{"formula": "RbK4CuAs2", "sg": "R-3m", "case": "on the lattice of RbK4CuSb2", "xc": "rSCAN", "theoretical smallest direct gap [eV]": 0.639}
{"formula": "orthorhombic Au2 Pb1 S4 Si1", "sg": "I222, no. 23", "xc": "hybrid DFT (HSE06)", "density [g/cm³]": 6.207, "mean distance to the nearest neighbour [Å]": 2.289, "lattice constant a [Å]": 6.209, "lattice constant b [Å]": 7.232, "lattice constant c [Å]": 9.025, "mean distance from the Pb site to its 4 nearest neighbours [Å]": 2.920}
{"formula": "trigonal F6 Mg1 Mo1", "sg": "P-31c, no. 163", "case": "ε_biax = +0.8% in the (0001) plane", "xc": "hybrid DFT (HSE06)", "theoretical band gap [eV]": 2.22}
{"formula": "orthorhombic Ag1 Al5 Ba1 Ni1", "sg": "Imm2, no. 44", "xc": "DFT (PBEsol)", "formation energy [eV per atom]": -0.34}
{"formula": "trigonal Mg1 Pb5 Se2 Te4", "sg": "P3m1, no. 156", "xc": "DFT (PBEsol)", "elastic constant C11 [GPa]": 46.07, "elastic constant C12 [GPa]": 47.71, "elastic constant C13 [GPa]": 9.00, "elastic constant C33 [GPa]": 104.4, "elastic constant C44 [GPa]": 9.19}
{"formula": "cubic Ba1 Bi1 Na1 O6 Ti1", "sg": "F-43m, no. 216", "xc": "evGW0@r²SCAN", "theoretical smallest direct gap [eV]": 2.814}
{"formula": "rhombohedral Ag3 As2 Cs1 Rb2", "sg": "R-3m, no. 166", "case": "-4.5% (0001) biaxial strain, out-of-plane dimension fixed", "xc": "TASK", "hole mass (harmonic mean over directions) [m_e]": 0.618}
{"formula": "rhombohedral Al4 Ir2 Mn1", "sg": "R-3m, no. 166", "xc": "MACE-MPA-0 (machine-learned potential)", "lowest optical phonon at the zone centre (negative if imaginary) [cm⁻¹]": 78.92}